orthorhombic La₃Ni₂Rh₂Ge₄ (space group Immm)
functional: r²SCAN
formation energy: -0.88 eV/atom

hexagonal Nb₃ZnC₂ (space group P6₃/mmc)
functional: r²SCAN
formation energy: -0.52 eV/atom

monoclinic Pt₂Cu₅ (space group C2/m)
functional: r²SCAN
formation energy: -0.13 eV/atom

orthorhombic Ti₃MnN (space group Cmcm)
functional: r²SCAN
formation energy: -0.86 eV/atom

orthorhombic LaSn₂Sb₂ (space group Cmcm)
functional: r2SCAN+rVV10
formation energy: -0.54 eV/atom

KZnCrF6 (space group P-31c)
functional: r2SCAN+U
formation energy: -2.94 eV/atom

PtCu4Au3 (space group I4/mmm)
functional: r²SCAN
formation energy: -0.10 eV/atom

monoclinic Sr₃Au₄Sb₂ (space group C2/m)
functional: r2SCAN+rVV10
formation energy: -0.89 eV/atom

tetragonal ordered Rb₀.₆Li₀.₄F (space group I4/mmm)
functional: r²SCAN
formation energy: -2.98 eV/atom

tetragonal CePd₆Bi (space group P4/mmm)
functional: r²SCAN
formation energy: -0.52 eV/atom

cubic MnNiIrAl (space group F-43m)
functional: r²SCAN
formation energy: -0.65 eV/atom

monoclinic Ba₃Mn₂V₄O₁₄F₂ (space group C2/m)
functional: r2SCAN+U
formation energy: -2.84 eV/atom